DFT results

## non-crystalline In–Ga–Zn oxide with [In]:[Ga]:[Zn] = 10:1:1, In atom (neighbours O at 2.03, 2.22, 2.29 and 2.30 Å; nearest metal In at 3.06 Å; 3.48 Å from the defect) with the most spin in its sphere at an O vacancy holding one H (charge 0; as H on metal; the missing O was bonded to 2 In and 1 Ga; nearest metals Ga at 2.1 Å, In at 2.4 Å, In at 2.8 Å, In at 3.2 Å and In at 3.5 Å)
HSE06 on r²SCAN geometries results
remark: a learned potential made the glass; it may ionize in a larger cell; this form is never the stable one in HSE06
local s spin magnetization inside the PAW sphere: 0.221 electrons
p contribution to the atom's net spin in its projector augmented-wave (PAW) sphere: 0.084 electrons
d contribution to the atomic spin moment inside the PAW sphere: 0.000 electrons

## monoclinic ZrO2 in P21/c, Cl on O's site next to F on O's site, charge +1, spin 1/2, on the O site with 3 Zr at a mean 2.09 Å and the O site with 3 Zr at a mean 2.09 Å, about C1 symmetry, nucleus: Zr with 7 O at 2.05 to 2.26 Å, 3.23 Å from the atom with the most spin
PBEsol on HSE06 geometries results
remark: hardly checked against measurements for such a metal; much of the isotropic part may be the PAW potential's error; the isotropic part is numerically unsure by about 3 MHz; the orbital term is left out, and may be large; the isotropic part lacks core polarization
isotropic component of the ⁹¹Zr hyperfine tensor: 5.91 MHz

## wurtzite GaN in P6₃mc, #186, Mn-Zn pair (Mn_Ga–Zn_Ga), charge 0, spin 3/2, about Cs symmetry
HSE results
summed spin population Σρ(Ga): 0.10 electrons
summed spin population Σρ(Mn): 3.10 electrons
summed spin population Σρ(N): -0.20 electrons
summed spin population Σρ(Zn): 0.00 electrons

## unpassivated CuO(111) surface, ligand transfer O* + Hacac → O-H* + acac*, which hands acac to a top Cu atom (originally bonded to 3 O), 1.39 nm² cell
rev-vdW-DF2//r²SCAN+rVV10 results
remark: not checked against measurements; its electronic state is in doubt; r2SCAN+rVV10 distorts this crystal's cell
adsorption energy before reaction (negative if bound): -0.82 eV
E(product) − E(separated reactants): -1.22 eV

## first transition state in the aqueous cleavage of the Si-O bond of Si(CF3)(OH)2-OSiH3 (a cluster model of a low-k film or a silane's monolayer) by water (helped by H3PO4), 3 further explicit waters, etchant at 1 mol/L, associative path; at this point: Si-O forms
ωB97M-V/SMD//B3LYP-D4 results
Wiberg index of the scissile Si–O bond to the leaving group: 0.72
IAO net charge q(Si) of the central atom: 1.76 e
q_IAO(leaving O): -1.01 e
Wiberg index of the developing Si···O bond: 0.22

## substitutional nitrogen (N_O) with additional fluorine near the a-HfO₂/a-In₂O₃ heterointerface, 5.5 Å into the amorphous In2O3 from interface 1
r²SCAN results
remark: one site in one model; includes a wider rearrangement of the stack; an unsure charge correction; its depth differs with its charge; not checked against measurements
binding energy of F relative to interstitial F at 5.8 Å into the amorphous In₂O₃, positive for bound, EF at the a-In₂O₃ VBM: 1.04 eV
binding energy (positive if bound) relative to interstitial F 5.8 Å into the amorphous In₂O₃, Fermi level at mid-gap of amorphous In₂O₃: 1.04 eV

## reaction H₃PO₄ + Ti(OH)₃(OSiF₃) → SiF₃(OP(O)(OH)₂) + Ti(OH)₄ in aqueous solution, undissociated molecules at 1 mol/L in pure water, no explicit solvent
r²SCAN-D4/SMD//B3LYP-D4 results
remark: checked against only a few measurements
ΔrG(25 °C): 39.7 kJ/mol

## single Au adatom on bare CoSi2(111), ending in a Si-Co-Si trilayer
r²SCAN+rVV10 results
remark: this method missed its lab check on barriers; a lower route may have been missed
minimum activation energy for surface diffusion by hopping: 0.563 eV